Relaxed structures from a DFT study of a CuInP2S6-type monolayer of AgLaP2Se6

They can include metastable forms, forms that only their symmetry keeps from distorting, and reference structures, such as a clean host or a free molecule. Many lattices were held, and may come from another functional.

A free-standing sheet (1 Ag, 1 La, 2 P and 6 Se atoms), relaxed in r2SCAN+rVV10 with the lattice free:
10
Lattice="5.806 -3.3521 0 5.806 3.3521 0 0 0 18" pbc="T T F"
Se 5.335 -1.306 7.239
Se 2.008 -0.615 7.239
Se 4.269 1.921 7.239
P 0 0 7.822
La 7.741 0 8.545
Ag 3.871 0 9.737
P 0 0 10.084
Se 7.48 -2.094 10.764
Se 9.686 0.821 10.764
Se 6.058 1.273 10.764

A free-standing sheet (1 Ag, 1 La, 2 P and 6 Se atoms), relaxed in r2SCAN+rVV10:
10
Lattice="5.806 -3.3521 0 5.806 3.3521 0 0 0 18" pbc="T T F"
Se 5.335 -1.305 7.241
Se 2.008 -0.615 7.24
Se 4.269 1.921 7.241
P 0 0 7.823
La 7.742 0.001 8.546
Ag 3.871 0 9.743
P 0 0 10.085
Se 7.48 -2.094 10.765
Se 9.686 0.82 10.766
Se 6.059 1.273 10.765

A free-standing sheet (1 Ag, 1 La, 2 P and 6 Se atoms), relaxed in r2SCAN+rVV10 with the lattice free:
10
Lattice="5.8446 -3.3744 0 5.8446 3.3744 0 0 0 18" pbc="T T F"
Se 5.727 -1.295 7.19
Se 1.859 -0.938 7.19
Se 4.103 2.233 7.19
P 0 0 7.858
Ag 3.896 0 9
La 7.793 0 9
P 0 0 10.142
Se 4.103 -2.233 10.81
Se 1.859 0.938 10.81
Se 5.727 1.295 10.81

A free-standing sheet (1 Ag, 1 La, 2 P and 6 Se atoms), relaxed in r2SCAN+rVV10:
10
Lattice="5.806 -3.3521 0 5.806 3.3521 0 0 0 18" pbc="T T F"
Se 5.685 -1.278 7.178
Se 1.857 -0.932 7.178
Se 4.07 2.21 7.178
P 0 0 7.854
Ag 3.87 0 9
La 7.741 0 9
P 0 0 10.146
Se 4.07 -2.21 10.822
Se 1.857 0.932 10.822
Se 5.685 1.278 10.822

A free-standing sheet (1 Ag, 1 La, 2 P and 6 Se atoms), relaxed in r2SCAN+rVV10 while held at one point of the path of reversal:
10
Lattice="5.806 -3.3521 0 5.806 3.3521 0 0 0 18" pbc="T T F"
Se 5.685 -1.277 7.181
Se 1.856 -0.931 7.18
Se 4.069 2.211 7.18
P 5.805 -3.352 7.858
Ag 3.874 -0.003 9.002
La 7.741 0.003 9.002
P 0 0 10.149
Se 4.07 -2.212 10.828
Se 1.857 0.933 10.824
Se 5.685 1.277 10.825

A free-standing sheet (2 Ag, 2 La, 4 P and 12 Se atoms), relaxed in r2SCAN+rVV10:
20
Lattice="5.806 -3.3521 0 11.612 6.7042 0 0 0 18" pbc="T T F"
Se 5.335 -1.306 7.238
Se 2.008 -0.615 7.238
Se 4.269 1.921 7.238
Se 11.141 2.047 7.238
Se 7.814 2.737 7.238
Se 10.075 5.273 7.238
P 0 0 7.82
P 5.806 3.352 7.82
La 7.741 0 8.544
La 13.547 3.352 8.544
Ag 3.871 0 9.735
Ag 9.677 3.352 9.735
P 0 0 10.082
P 5.806 3.352 10.082
Se 7.48 -2.094 10.762
Se 9.686 0.821 10.762
Se 6.058 1.273 10.762
Se 13.286 1.258 10.762
Se 15.492 4.173 10.762
Se 11.864 4.625 10.762

A free-standing sheet (1 Ag, 1 La, 2 P and 6 Se atoms), relaxed in r2SCAN with the lattice free:
10
Lattice="5.8403 -3.3719 0 5.8403 3.3719 0 0 0 18" pbc="T T F"
Se 5.389 -1.319 7.347
Se 2.003 -0.636 7.347
Se 4.288 1.955 7.347
P 0 0 7.927
La 7.787 0 8.671
Ag 3.894 0 9.866
P 0 0 10.191
Se 7.519 -2.121 10.874
Se 9.758 0.828 10.874
Se 6.085 1.293 10.874

A free-standing sheet (1 Ag, 1 La, 2 P and 6 Se atoms), relaxed in r2SCAN:
10
Lattice="5.8403 -3.3719 0 5.8403 3.3719 0 0 0 18" pbc="T T F"
Se 5.387 -1.32 7.241
Se 2.003 -0.633 7.24
Se 4.29 1.954 7.24
P 0 0 7.82
La 7.787 0.001 8.557
Ag 3.894 -0.001 9.772
P 0 0 10.083
Se 7.517 -2.118 10.765
Se 9.756 0.824 10.766
Se 6.088 1.292 10.765

A free-standing sheet (1 Ag, 1 La, 2 P and 6 Se atoms), relaxed in r2SCAN with the lattice free:
10
Lattice="5.8865 -3.3986 0 5.8865 3.3986 0 0 0 18" pbc="T T F"
Se 5.778 -1.317 7.198
Se 1.858 -0.947 7.198
Se 4.138 2.263 7.198
P 0 0 7.86
Ag 3.924 0 9
La 7.849 0 9
P 0 0 10.14
Se 4.138 -2.263 10.802
Se 1.858 0.947 10.802
Se 5.778 1.317 10.802

A free-standing sheet (1 Ag, 1 La, 2 P and 6 Se atoms), relaxed in r2SCAN:
10
Lattice="5.8403 -3.3719 0 5.8403 3.3719 0 0 0 18" pbc="T T F"
Se 5.727 -1.296 7.184
Se 1.855 -0.94 7.184
Se 4.099 2.235 7.184
P 0 0 7.856
Ag 3.893 0 9
La 7.787 0 9
P 0 0 10.144
Se 4.099 -2.235 10.816
Se 1.855 0.94 10.816
Se 5.727 1.296 10.816

A free-standing sheet (1 Ag, 1 La, 2 P and 6 Se atoms), relaxed in r2SCAN while held at one point of the path of reversal:
10
Lattice="5.8403 -3.3719 0 5.8403 3.3719 0 0 0 18" pbc="T T F"
Se 5.727 -1.296 7.186
Se 1.855 -0.939 7.186
Se 4.099 2.235 7.186
P 0 0 7.859
Ag 3.895 -0.001 9.002
La 7.786 0.001 9.002
P 0 0 10.147
Se 4.099 -2.237 10.82
Se 1.855 0.94 10.819
Se 5.727 1.295 10.819

A free-standing sheet (2 Ag, 2 La, 4 P and 12 Se atoms), relaxed in r2SCAN:
20
Lattice="5.8403 -3.3719 0 11.6805 6.7438 0 0 0 18" pbc="T T F"
Se 10.221 5.533 6.89
Se 5.939 -1.305 6.971
Se 2.14 -0.97 7.067
Se 7.595 3.199 7.271
Se 4.197 1.859 7.399
P 0.243 -0.021 7.572
Se 10.678 2.077 7.6
P 11.406 0.056 8.01
La 13.598 3.027 8.386
La 7.904 0.339 8.577
Ag 3.875 -0.02 9.628
P 0.089 -0.005 9.819
Ag 9.751 3.32 10.221
P 5.767 3.329 10.277
Se 15.628 4.143 10.402
Se 7.531 -2.075 10.574
Se 12.037 4.663 10.551
Se 6.057 1.229 10.84
Se 13.325 1.227 10.871
Se 9.706 0.741 11.073

A free-standing sheet (2 Ag, 2 La, 4 P and 12 Se atoms), relaxed in r2SCAN:
20
Lattice="5.8403 -3.3719 0 11.6805 6.7438 0 0 0 18" pbc="T T F"
Se 5.389 -1.319 7.236
Se 2.003 -0.636 7.236
Se 4.288 1.955 7.236
Se 11.23 2.052 7.236
Se 7.843 2.736 7.236
Se 10.128 5.327 7.236
P 0 0 7.817
P 5.84 3.372 7.817
La 7.787 0 8.56
La 13.627 3.372 8.56
Ag 3.894 0 9.756
Ag 9.734 3.372 9.756
P 0 0 10.08
P 5.84 3.372 10.08
Se 7.519 -2.121 10.764
Se 9.758 0.828 10.764
Se 6.085 1.293 10.764
Se 13.359 1.251 10.764
Se 15.598 4.2 10.764
Se 11.925 4.665 10.764

A free-standing sheet (1 Ag, 1 La, 2 P and 6 Se atoms), relaxed in PBEsol with the lattice free:
10
Lattice="5.7288 -3.3075 0 5.7288 3.3075 0 0 0 18" pbc="T T F"
Se 5.189 -1.257 7.374
Se 2.045 -0.558 7.374
Se 4.223 1.815 7.374
P 0 0 7.93
La 7.638 0 8.593
Ag 3.819 0 9.921
P 0 0 10.186
Se 7.398 -2.01 10.856
Se 9.499 0.797 10.856
Se 6.018 1.213 10.856

A free-standing sheet (1 Ag, 1 La, 2 P and 6 Se atoms), relaxed in PBEsol:
10
Lattice="5.7288 -3.3075 0 5.7288 3.3075 0 0 0 18" pbc="T T F"
Se 5.184 -1.255 7.269
Se 2.042 -0.555 7.259
Se 4.222 1.817 7.26
P 5.727 -3.307 7.818
La 7.639 0.002 8.479
Ag 3.824 -0.004 9.816
P 0.001 -0.001 10.073
Se 7.4 -2.011 10.741
Se 9.499 0.793 10.745
Se 6.021 1.212 10.744

A free-standing sheet (1 Ag, 1 La, 2 P and 6 Se atoms), relaxed in PBEsol with the lattice free:
10
Lattice="5.7848 -3.3399 0 5.7848 3.3399 0 0 0 18" pbc="T T F"
Se 5.644 -1.252 7.196
Se 1.879 -0.922 7.196
Se 4.047 2.173 7.196
P 0 0 7.859
Ag 3.857 0 9
La 7.713 0 9
P 0 0 10.141
Se 4.047 -2.173 10.804
Se 1.879 0.922 10.804
Se 5.644 1.252 10.804

A free-standing sheet (1 Ag, 1 La, 2 P and 6 Se atoms), relaxed in PBEsol:
10
Lattice="5.7288 -3.3075 0 5.7288 3.3075 0 0 0 18" pbc="T T F"
Se 5.585 -1.226 7.174
Se 1.875 -0.916 7.175
Se 3.998 2.143 7.175
P 0 0 7.852
Ag 3.82 0 9
La 7.637 0 9
P 0 0 10.148
Se 3.998 -2.143 10.825
Se 1.875 0.916 10.825
Se 5.585 1.226 10.826

A free-standing sheet (1 Ag, 1 La, 2 P and 6 Se atoms), relaxed in PBEsol while held at one point of the path of reversal:
10
Lattice="5.7288 -3.3075 0 5.7288 3.3075 0 0 0 18" pbc="T T F"
Se 5.584 -1.225 7.177
Se 1.873 -0.912 7.178
Se 3.996 2.143 7.179
P 11.455 0 7.856
Ag 3.835 -0.012 9.002
La 7.636 0.005 9.003
P 5.728 -3.306 10.151
Se 3.996 -2.144 10.832
Se 1.874 0.916 10.824
Se 5.582 1.228 10.829

A free-standing sheet (2 Ag, 2 La, 4 P and 12 Se atoms), relaxed in PBEsol:
20
Lattice="5.7288 -3.3075 0 11.4576 6.6151 0 0 0 18" pbc="T T F"
Se 6.314 -1.441 6.625
Se 9.905 5.49 6.747
Se 13.429 5.12 6.755
P 11.756 6.421 7.408
Se 3.936 2.225 7.538
Ag 4.121 -0.386 7.705
Se 10.919 2.264 7.671
Se 7.649 2.928 7.941
P 11.263 0.217 8.327
La 13.614 2.897 8.838
La 7.16 0.011 9.159
P 0.285 -0.06 9.672
Se 4.437 -1.838 10.06
Se 2.23 0.668 10.327
Ag 9.066 3.38 10.303
Se 11.42 4.521 10.463
P 11.14 0.163 10.591
Se 9.177 0.96 11.244
Se 5.532 1.4 11.252
Se 12.781 1.442 11.374

A free-standing sheet (2 Ag, 2 La, 4 P and 12 Se atoms), relaxed in PBEsol:
20
Lattice="5.7288 -3.3075 0 11.4576 6.6151 0 0 0 18" pbc="T T F"
Se 5.189 -1.257 7.259
Se 2.045 -0.558 7.259
Se 4.223 1.815 7.259
Se 10.918 2.05 7.259
Se 7.774 2.75 7.259
Se 9.952 5.123 7.259
P 0 0 7.814
P 5.729 3.308 7.814
La 7.638 0 8.478
La 13.367 3.308 8.478
Ag 3.819 0 9.805
Ag 9.548 3.308 9.805
P 0 0 10.07
P 5.729 3.308 10.07
Se 7.398 -2.01 10.741
Se 9.499 0.797 10.741
Se 6.018 1.213 10.741
Se 13.127 1.298 10.741
Se 15.228 4.104 10.741
Se 11.747 4.521 10.741

A free-standing sheet (1 Ag, 1 La, 2 P and 6 Se atoms), relaxed in LDA with the lattice free:
10
Lattice="5.6724 -3.275 0 5.6724 3.275 0 0 0 18" pbc="T T F"
Se 5.114 -1.238 7.393
Se 2.044 -0.535 7.393
Se 4.188 1.772 7.393
P 0 0 7.942
La 7.563 0 8.569
Ag 3.782 0 9.924
P 0 0 10.186
Se 7.338 -1.977 10.84
Se 9.388 0.794 10.84
Se 5.964 1.183 10.84

A free-standing sheet (1 Ag, 1 La, 2 P and 6 Se atoms), relaxed in LDA:
10
Lattice="5.6724 -3.275 0 5.6724 3.275 0 0 0 18" pbc="T T F"
Se 5.11 -1.236 7.286
Se 2.04 -0.532 7.276
Se 4.187 1.774 7.279
P 5.67 -3.274 7.828
La 7.563 0.002 8.454
Ag 3.786 -0.003 9.818
P 0.001 -0.001 10.072
Se 7.341 -1.978 10.723
Se 9.388 0.791 10.727
Se 5.966 1.183 10.727

A free-standing sheet (1 Ag, 1 La, 2 P and 6 Se atoms), relaxed in LDA with the lattice free:
10
Lattice="5.7166 -3.3005 0 5.7166 3.3005 0 0 0 18" pbc="T T F"
Se 5.556 -1.221 7.204
Se 1.881 -0.901 7.204
Se 3.996 2.122 7.204
P 0 0 7.861
Ag 3.811 0 9
La 7.622 0 9
P 0 0 10.139
Se 3.996 -2.122 10.796
Se 1.881 0.901 10.796
Se 5.556 1.221 10.796

A free-standing sheet (1 Ag, 1 La, 2 P and 6 Se atoms), relaxed in LDA:
10
Lattice="5.6724 -3.275 0 5.6724 3.275 0 0 0 18" pbc="T T F"
Se 5.511 -1.201 7.186
Se 1.877 -0.897 7.187
Se 3.957 2.097 7.187
P 0 0 7.855
Ag 3.783 0 9
La 7.563 0 9
P 0 0 10.145
Se 3.957 -2.097 10.813
Se 1.877 0.897 10.813
Se 5.511 1.201 10.814

A free-standing sheet (1 Ag, 1 La, 2 P and 6 Se atoms), relaxed in LDA while held at one point of the path of reversal:
10
Lattice="5.6724 -3.275 0 5.6724 3.275 0 0 0 18" pbc="T T F"
Se 5.512 -1.201 7.188
Se 1.876 -0.894 7.189
Se 3.954 2.098 7.191
P 11.343 0 7.859
Ag 3.794 -0.009 9.002
La 7.561 0.006 9.003
P 5.672 -3.274 10.148
Se 3.955 -2.1 10.82
Se 1.877 0.898 10.812
Se 5.509 1.202 10.818

A free-standing sheet (2 Ag, 2 La, 4 P and 12 Se atoms), relaxed in LDA:
20
Lattice="5.6724 -3.275 0 11.3449 6.55 0 0 0 18" pbc="T T F"
Se 6.262 -1.434 6.621
Se 13.326 5.049 6.769
Se 9.814 5.396 6.773
P 11.656 6.342 7.412
Se 3.892 2.196 7.539
Ag 4.102 -0.377 7.689
Se 10.8 2.266 7.685
Se 7.594 2.917 7.97
P 11.148 0.225 8.336
La 13.491 2.855 8.854
La 7.072 0.012 9.146
P 0.293 -0.058 9.664
Se 4.401 -1.79 10.03
Se 2.235 0.661 10.314
Ag 8.967 3.364 10.311
Se 11.301 4.468 10.46
P 11.009 0.166 10.588
Se 9.055 0.965 11.232
Se 5.437 1.372 11.226
Se 12.644 1.43 11.379

A free-standing sheet (2 Ag, 2 La, 4 P and 12 Se atoms), relaxed in LDA:
20
Lattice="5.6724 -3.275 0 11.3449 6.55 0 0 0 18" pbc="T T F"
Se 5.114 -1.238 7.277
Se 2.044 -0.535 7.277
Se 4.188 1.772 7.277
Se 10.786 2.037 7.277
Se 7.716 2.74 7.277
Se 9.86 5.047 7.277
P 0 0 7.825
P 5.672 3.275 7.825
La 7.563 0 8.452
La 13.236 3.275 8.452
Ag 3.782 0 9.808
Ag 9.454 3.275 9.808
P 0 0 10.069
P 5.672 3.275 10.069
Se 7.338 -1.977 10.723
Se 9.388 0.794 10.723
Se 5.964 1.183 10.723
Se 13.011 1.298 10.723
Se 15.06 4.069 10.723
Se 11.636 4.458 10.723

A free-standing sheet (2 Ag, 2 La, 4 P and 12 Se atoms), loosely relaxed in r2SCAN+rVV10:
20
Lattice="5.806 -3.3521 0 11.612 6.7042 0 0 0 18" pbc="T T F"
Se 10.145 5.521 6.926
Se 5.846 -1.239 7.009
Se 2.129 -0.898 7.106
Se 7.519 3.248 7.287
Se 4.133 1.893 7.409
P 0.218 0.028 7.611
Se 10.569 2.137 7.629
P 11.296 0.112 8.033
La 13.487 3.054 8.404
La 7.817 0.401 8.601
Ag 3.807 0.011 9.605
P 5.871 -3.309 9.854
Ag 9.663 3.35 10.198
P 11.498 0.005 10.299
Se 15.497 4.155 10.438
Se 7.468 -1.999 10.602
Se 11.954 4.672 10.583
Se 5.975 1.257 10.861
Se 13.218 1.275 10.89
Se 9.601 0.792 11.097

A free-standing sheet (2 Ag, 2 La, 4 P and 12 Se atoms), loosely relaxed in r2SCAN+rVV10:
20
Lattice="11.612 -6.7042 0 5.806 3.3521 0 0 0 18" pbc="T T F"
Se 5.443 -1.523 6.908
Se 13.347 -1.127 6.99
Se 9.695 -1.428 7.084
Se 4.784 1.889 7.27
Se 11.103 -4.555 7.409
Se 2.293 -0.193 7.613
P 11.453 -0.238 7.59
P 11.788 -6.519 8.022
La 7.443 0.17 8.383
La 13.782 -3.652 8.585
Ag 9.647 -3.347 9.622
P 11.544 -0.111 9.834
Ag 3.813 -0.023 10.188
P 11.599 -6.648 10.287
Se 7.392 -2.123 10.415
Se 11.881 -2.146 10.589
Se 9.61 0.687 10.565
Se 15.443 -2.497 10.854
Se 6.035 1.282 10.874
Se 13.23 -5.397 11.082
